First-principles data

Within r2SCAN+rVV10, the reaction Hf(NEtMe)4 → Hf(NEtMe)3* + NEtMe* (Hf(NEtMe)4 = tetrakis(ethylmethylamido)hafnium) at a full inhibitor layer of butanethiol (bound by BuSH → C4H9* + S* + ½ H2; 2.7 per nm²) on bare (110) face of tungsten (1.48 nm² cell) (remark: not checked against measurements; the inhibitors move aside, over an unknown barrier) is found to have a TS energy relative to separated reactants of 1.35 eV, a transition-state energy relative to the adsorbed state of 2.45 eV, a ΔETS, inhibited minus uninhibited surface, each at its best site of 4.62 eV and an E(adsorbed products) − E(separated reactants) of 0.91 eV. Within transition-state theory on HSE06-D3(BJ)//r2SCAN+rVV10, the reaction C4H4N* + H2 → pyrrole + H* at a full inhibitor layer of pyrrole (bound by pyrrole + OH* → C4H4N* + H2O; 2.7 per nm²) on OH-terminated amorphous Al₂O₃ (7.2 OH nm⁻²) (1.11 nm² cell, gas at 10 Pa) (remark: r2SCAN+rVV10 missed its lab check on layers' densities and losses; a higher saddle may lie on the way; one patch of a glass that a learned potential made; the slab has a lower form) is found to have an Arrhenius activation energy Ea with the adsorbed state as initial state, T = 250 °C of 1.67 eV, a log10(k/s⁻¹) from the adsorbed state at 250 °C of -5.1, a log10 of the reverse rate constant in s⁻¹ at 250 °C of 6.0 and a log10 of the reactive sticking probability at 250 °C of -18.5. Within r2SCAN+rVV10, a slab model of the orthorhombic Pca21 Hf₀.₅Zr₀.₅O₂ (100) surface (free-standing, 6 cation layers) (polar axis c, Hf and Zr in alternate planes, with 4 H2O taken up on each face per 26 Å² cell) (remark: not checked against measurements) is found to have a mean Bader charge of H2O bound to no cations (at the polarization's negative face) of 0.00 e. Within LAK on r2SCAN geometries, a Ga atom (bonded to 4 O; to 5 O without the defect; 3.53 Å from the defect) at an O vacancy (charge 0; the missing O was bonded to 1 In and 2 Ga; nearest metals Ga at 1.6 Å, Ga at 1.8 Å, In at 2.2 Å, Ga at 3.2 Å and Ga at 3.5 Å) in amorphous In-Ga-O with In:Ga = 1:2 (remark: such values missed their lab check; a learned potential made the glass) is found to have a ⁷¹Ga C_Q of -27.3 MHz. Within r2SCAN molecular dynamics, one impact of a neutral 5 eV Cl atom on bare Si(100), with buckled dimers (p(2×2)) (incident along the normal, on a line that passes 1.79 Å from Si at the top and 0.84 Å from Si 1.4 Å below the top, slab at 0 K, depths below the host's highest atom, negative above it) (remark: one trajectory, not a mean) is found to have a kinetic energy of the projectile at t = 1.3 fs of 5.77 eV, a kinetic energy of the projectile at t = 12.4 fs of 6.26 eV, a kinetic energy of the projectile at t = 22.9 fs of 7.07 eV, a kinetic energy of the projectile at t = 32.8 fs of 7.65 eV, a kinetic energy of the projectile at t = 43.2 fs of 4.68 eV and a kinetic energy of the projectile at t = 45 fs of 4.02 eV. Within DFT (r2SCAN), an H atom (of a hydroxyl; nearest O at 0.967 and 2.38 Å; its O has Ga at 1.89 Å (which has 4 O), Zn at 2.15 Å (5 O)) at interstitial H (charge +1; as a hydroxyl; nearest metals Ga at 2.3 Å, Zn at 2.6 Å, Ga at 2.9 Å, In at 3.1 Å and Ga at 3.2 Å) in amorphous InGaZnO_x (In/Ga/Zn molar ratio 2/2/1) (remark: such values missed their lab check, which had only other elements; a learned potential made the glass; includes a lasting rearrangement of the glass) is found to have a ²H C_Q of 0.298 MHz and an asymmetry parameter of the nuclear quadrupole interaction of 0.07. Within DFT (r2SCAN), Ge_{Zr} in monoclinic zirconium(IV) oxide (net spin 1 μB at charge +1 and 0 μB at charge 0) (remark: the host itself traps this carrier about as well; this method missed its lab check) is found to have an ε(+1/0) − Ev of 0.05 eV and an Ec − ε(+1/0) of 4.11 eV. Within rev-vdW-DF2 on r2SCAN+rVV10 geometries, one Cl2 molecule in amorphous SiO2 (at one cell's lowest site, centred 3 Å from the nearest atom of the undisturbed glass, closest contact Cl to O 2.80 Å) (remark: not checked against measurements; a learned potential made the glass) is found to have an E_sol (vs. free gas, < 0 if bound) of -0.34 eV. In on Ni's site in NiSi in Pnma (rich limits set by the pure elements or spontaneous vacancies, ignoring other compounds) was studied in DFT (r2SCAN) (remark: not checked against measurements), where its In impurity formation energy in the Ni-rich limit, referenced to bulk In equals 4.04 eV and its In impurity formation energy in the Si-rich limit, referenced to bulk In equals 3.09 eV. Si_{Be} in wurtzite beryllium monoxide in #186 was studied in DFT (r2SCAN), where its number of unpaired electrons in the +2 charge state equals 0.0, its number of unpaired electrons in the 0 charge state equals 0.0, its number of unpaired electrons in the -2 charge state equals 0.0, its number of unpaired electrons in the -3 charge state equals 1, its number of unpaired electrons in the -4 charge state equals 0.0 and its μ_Si in the PAW sphere at defect charge state q = -3 equals 0.27 μB. the reaction HCO* → CH* + O* on Ni(111) was studied in rev-vdW-DF2 (remark: not checked against measurements), where its reaction energy relative to isolated adsorbed species, without coadsorbate interactions equals -0.52 eV. Within HSE06-D3(BJ)//r2SCAN+rVV10, the reaction Ni* + 2 Cl* + 2 H(Me2amd)(g) → Ni vacancy + Ni(Me2amd)2(g) + 2 HCl(g) (Me2amd = N,N'-dimethylacetamidinate) at a top Ni atom (originally bonded to 5 Cl) on NiCl2(10-14) (1.44 nm² cell) (remark: r2SCAN+rVV10 missed its lab check on which materials etch) is found to have a net reaction energy per atom removed of 3.87 eV. a carbon dangling bond back-bonded to three silicon atoms near the interface of SiO₂ with the (11-20) face of 4H-SiC (0.9 Å into the 4H-SiC from interface 1) was studied in HISS (remark: one site in one model; one charge is only metastable; the same calculation in HSE06 failed its lab check), where its thermodynamic transition level ε(+1/0) relative to the 4H-SiC valence band maximum equals -0.09 eV. Within r2SCAN+rVV10//rev-vdW-DF2, SiH₃N(CH₃)₂(ads) on the mixed Si–Ti termination of C54-TiSi₂(131) (unit cell edges a < b < c) (remark: the same calculation in rev-vdW-DF2 missed its lab check; some starts fell apart, so it may be short-lived) is found to have a ΔE_ads (negative for stable adsorption) of -1.94 eV and a formation energy relative to CH₄(g), NH₃(g), SiH₄(g) and H₂(g) of -0.09 eV. The reaction Zr* + 4 F* + Zn(C2H5)2(g) → Zr vacancy + ZrF3(C2H5)(g) + ZnF(C2H5)(g) at a top Zr atom (originally bonded to 6 F) on β-ZrF₄ (100) surface (1.54 nm² cell) was studied in rev-vdW-DF2//r2SCAN+rVV10 (remark: r2SCAN+rVV10 missed its lab check on which materials etch), where its net reaction energy per atom removed equals 3.68 eV. Within HSE06 on r2SCAN geometries, a Ga atom (neighbours O at 1.79, 1.84, 1.89 and 1.95 Å; H at 2.09 Å; nearest metal Ga at 2.90 Å; 2.09 Å from the defect) at interstitial H (charge 0; as H on metal; nearest metals Zn at 1.8 Å, Ga at 2.1 Å, Ga at 2.4 Å, Ga at 2.6 Å and Ga at 3.3 Å) in amorphous InGaZnO4 (cooled at 3 K/ps) (remark: a learned potential made the glass; the structure isn't a minimum in HSE06; this method's Ga and In couplings were 30 to 70% too small in two measured radicals; the isotropic part lacks core polarization; this form is never the stable one in HSE06) is found to have a ⁶⁹Ga isotropic hyperfine coupling constant of -114 MHz, a ⁶⁹Ga principal HFCC (smallest in magnitude) of -109 MHz, an intermediate-magnitude ⁶⁹Ga A-tensor principal component of -116 MHz and a principal ⁶⁹Ga hyperfine coupling constant of largest magnitude of -117 MHz. Within r2SCAN+rVV10, PH3 adsorbed on AlN(0001), with NH2 on three in four of the top Al atoms and NH3 on the rest (coverage 1.00 per nm², intact) (remark: the slab has an unscreened polarization field) is found to have a deformation energy of the surface of 0.00 eV, a deformation energy of the adsorbate of 0.00 eV, an adsorbate-surface interaction energy relative to the deformed fragments of -0.22 eV, an Ec^nl contribution to E_ads of -0.12 eV, a zero-point energy change upon adsorption (ΔZPE) of 0.04 eV and an ω_max of the adsorbate (harmonic) of 2408 cm^-1. Within ωB97M-V/SMD//B3LYP-D4, the first transition state in the aqueous cleavage of the B-O bond of B(OH)2-OSi(OH)3 (a cluster model of borosilicate glass) by water (3 further explicit waters, in pure water, associative path; at this point: B-O forms) is found to have a Wiberg bond index (WBI) for the B-O bond to the departing group of 0.90, an IAO charge on the central B atom of 0.93 e, a partial charge on the leaving oxygen from intrinsic atomic orbital analysis of -0.88 e and a WBI(B–O, forming) of 0.28. the reaction Mo(PhEt)2* → Mo(PhEt)* + PhEt* on Mo(321) (PhEt: ethylbenzene) was studied in harmonic transition-state theory on RPBE//rev-vdW-DF2 (remark: the barrier may be too low, as DFT didn't follow the whole path), where its base-10 logarithm of the forward reaction rate constant in s⁻¹ at 200 °C equals 9.9, its base-10 logarithm of the forward reaction rate constant in s⁻¹ at 300 °C equals 10.5, its base-10 logarithm of the forward reaction rate constant in s⁻¹ at 400 °C equals 10.9, its 300 °C reverse rate constant per site at unit coverages, log10(k/s⁻¹) equals 10.0 and its log₁₀ of the surface reaction probability per collision from the gas phase at 300 °C equals 0.0. Within DFT-PBEsol, Sn ad-cluster of 5 atoms on Ru(0001) (unreacted with the surface) (remark: the same calculation in r2SCAN+rVV10 missed its lab check) is found to have an energy of the heaped or upright form less the flat-lying form of 1.35 eV. Within r2SCAN+rVV10//rev-vdW-DF2, dissociation of surface-bound cyclo[CCHCHCHCH] into cyclo[CCCHCHCH]* and H* on Al₃Ti(110) terminated by Al (remark: not checked against measurements) is found to have a reaction energy relative to isolated adsorbed species, without coadsorbate interactions of -0.17 eV. Within TASK on r2SCAN geometries, Ta-doped InGaZnO₄ (R3m, 6.25% of In sites, 7.7×10²⁰ cm⁻³) (crystal with Ga and Zn in separate layers, periodic array of neutral dopants, at the undoped r2SCAN lattice, no spin-orbit coupling) (remark: not checked against measurements; the mass is rough, as the band is strongly mixed) is found to have a doped-to-undoped band velocity ratio at the Fermi surface, corrected for supercell band folding of 0.84. Pd5In3 in Pbam (r2SCAN structure, axes c < a < b) was studied in hybrid DFT (HSE06), where its resistivity–mean free path product for transport along a, constant-λ approximation equals 17.0 ×10⁻¹⁶ Ω m², its (ρ₀λ)_b, constant mean free path equals 17.0 ×10⁻¹⁶ Ω m², its c-axis ρ₀λ figure of merit in the constant-mean-free-path approximation equals 14.4 ×10⁻¹⁶ Ω m² and its resistivity times electron mean free path (same λ for all states, from the directional mean of the conductivity) equals 16.0 ×10⁻¹⁶ Ω m². The reaction [C4H7O]* + Mo(NtBu)2(NMe2)2 → NMe2* + [C4H7O]Mo(NtBu)2(NMe2)* (Mo(NtBu)2(NMe2)2 = bis(tert-butylimido)bis(dimethylamido)molybdenum) at a full inhibitor layer of butanal (bound by butanal → C4H7O* + ½ H2; 5.6 per nm²), less one molecule per cell, on bare TiN(100) (1.78 nm² cell, gas at 10 Pa) was studied in transition-state theory on rev-vdW-DF2//r2SCAN+rVV10 (remark: not checked against measurements; an unconfirmed saddle; with estimated vibrations), where its Arrhenius activation energy Ea with the adsorbed state as initial state, T = 250 °C equals 2.45 eV, its log10(k/s⁻¹) from the adsorbed state at 250 °C equals -15.0 and its log10 of the reactive sticking probability at 250 °C equals -29.5.